DFT results

Tetrakis(dimethylamido)hafnium adsorbed on a full inhibitor layer of aniline (bound by aniline + OH* → C6H6N* + H2O; 4.3 per nm²) on OH-terminated amorphous InGaZnO$_4$ (6.9 OH nm⁻²) (1.16 nm² cell, gas at 10 Pa) was studied in transition-state theory on optB88-vdW//r2SCAN+rVV10 (remark: not checked against measurements; one patch of a glass that a learned potential made; the slab has a lower form; with estimated vibrations), where its log₁₀ of the equilibrium fractional surface coverage of the undissociated molecule at 250 °C, reactions excluded equals -5.8.
(cyclopentadienyl)tris(dimethylamido)hafnium adsorbed on a full inhibitor layer of benzotriazole (bound by benzotriazole + OH* → C6H4N3* + H2O; 2.1 per nm²), less one molecule per cell, on OH-terminated amorphous SiO$_2$ (4.1 OH nm⁻²) (1.45 nm² cell, gas at 10 Pa) was studied in transition-state theory on ωB97M-V//r2SCAN+rVV10 (remark: not checked against measurements; one patch of a glass that a learned potential made; the reference layer relaxed to a lower form; the slab has a lower form; with estimated vibrations), where its log₁₀ of the equilibrium fractional surface coverage of the undissociated molecule at 250 °C, reactions excluded equals -5.5.
Within transition-state theory on rev-vdW-DF2//r2SCAN+rVV10, (1-ethyl-1,4-cyclohexadiene)(ethylbenzene)ruthenium adsorbed on a full inhibitor layer of acetic acid (bound by AcOH → C2H3O2* + ½ H2; 7.6 per nm²), less one molecule per cell, on Ru(0001) (clean surface) (1.57 nm² cell, gas at 10 Pa) (remark: not checked against measurements; with estimated vibrations) is found to have a log₁₀ of the equilibrium fractional surface coverage of the undissociated molecule at 250 °C, reactions excluded of -11.1.
Within transition-state theory on rev-vdW-DF2//r2SCAN+rVV10, TiI4 adsorbed on NH$_2$/NH-terminated amorphous Si$_3$N$_4$ (4.3 NH$_2$/nm², 4.3 NH/nm²) (1.16 nm² cell, gas at 10 Pa) (remark: not checked against measurements; one patch of a glass that a learned potential made; the slab has a lower form) is found to have a log₁₀ of the equilibrium fractional surface coverage of the undissociated molecule at 250 °C, reactions excluded of -4.3.